- Ag$_2$C$_2$N$_2$TeS [Pmn2$_1$, #31]: r2SCAN calculated band-gap energy 2.17 eV
- HgGeSe [P3m1], (11-20) surface, 7.9 Å film: HSE06 calculated band-gap energy 1.14 eV
- Nb$_2$W, (001) slab, about 10 Å thick, with Si for the outermost Nb: r2SCAN calculated band-gap energy 0.00 eV
- HfTiSi (10$\bar{1}$0) surface [P$\bar{6}$2m, #189], 12.0 Å film: r²SCAN+SOC calculated band-gap energy 0.00 eV
- NaTl$_2$CrCl$_6$ (11$\bar{2}$0) surface [P$\bar{3}$m1, #164], 6.9 Å film: HISS calculated band-gap energy 4.50 eV
- InAl$_8$ (100) surface [I4/mmm, #139], 8.8 Å film: HSE06 calculated band-gap energy 0.00 eV
- Mg$_2$Y$_3$Au$_3$Zn [Amm2, #38]: HSE06 calculated band-gap energy 0.00 eV
- Ba$_2$CuN$_2$ (100) surface [I4/mmm, #139], 6.0 Å film: r²SCAN+SOC calculated band-gap energy 0.00 eV
- α-cristobalite BeF$_2$ (001) surface, 9.9 Å film: HSE06 calculated band-gap energy 8.96 eV
- MgScGa [Pnma], (001) surface, 12.4 Å film: r2SCAN calculated band-gap energy 0.00 eV
- ZnCd$_2$Te$_3$ [Cmc2$_1$, #36]: revM11 calculated band-gap energy 5.79 eV
- Au$_5$Ag$_4$Ge (101) surface [P4/mmm, #123], 8.6 Å film: r2SCAN calculated band-gap energy 0.00 eV
- Ga6AsP4Sb [P1]: LDA calculated band-gap energy 0.49 eV
- Os$_2$Sb$_2$TeS [P$\bar{1}$, #2]: HSE06 calculated band-gap energy 1.31 eV
- Al$_3$AsSb$_2$ (100) surface [I$\bar{4}$m2, #119], 4.3 Å film: HSE06 calculated band-gap energy 2.03 eV
- Al$_2$PSb [Fdd2, #43]: GW (G0W0 from r²SCAN) calculated band-gap energy 1.87 eV
- MnFeAs (10$\bar{1}$0) surface [P$\bar{6}$2m, #189], 10.7 Å film: PBEsol+DMFT calculated band-gap energy 0.00 eV
- PtSTe [Cm, #8]: HSE06+D3(BJ) calculated band-gap energy 0.00 eV
- RbO$_2$ [C2/c, #15]: r²SCAN+D3(BJ) calculated band-gap energy 0.00 eV
- NbCu$_2$ [I4/mmm, #139]: PBEsol calculated band-gap energy 0.00 eV
- PbSnTe$_2$, (11$\bar{2}$0) slab, about 9 Å thick ({110} on the underlying cubic axes), with S for the outermost Te: HSE06 calculated band-gap energy 1.18 eV
- Fe5Ir [P4/mmm], (110) surface, 7.9 Å film: PBEsol calculated band-gap energy 0.00 eV
- SnP [R-3m]: rev-vdW-DF2 calculated band-gap energy 0.00 eV
- YbCeSe$_3$ [Cmcm, #63]: r2SCAN (remark: 4f levels left out) calculated band-gap energy 0.00 eV
- Co$_3$Pd [Pm$\bar{3}$m, #221]: v2-sregTM calculated band-gap energy 0.00 eV
- InGa4Bi, (11-20) film, about 7 Å thick, with Zn for the outermost Ga: HSE06 calculated band-gap energy 0.00 eV
- Sr$_3$CaPt$_2$Cu$_2$Al$_8$ [Cm, #8]: r²SCAN+SOC calculated band-gap energy 0.00 eV
- Sc$_5$Cu$_4$Al, (101) slab, about 13 Å thick ({510} on the underlying cubic axes): r2SCAN calculated band-gap energy 0.00 eV
- TiTa$_5$NiPt [Pmm2, #25]: HSE06 calculated band-gap energy 0.00 eV
- CaPd$_2$Sn, (001) slab, about 11 Å thick (on the ordered crystal's own axes), with Mg for the outermost Ca: HSE06 calculated band-gap energy 0.00 eV
- L12 Fe3Pt [Pm-3m]: r²SCAN+rVV10 calculated band-gap energy 0.00 eV
- TaWMo [I4mm, #107]: HISS+SOC calculated band-gap energy 0.00 eV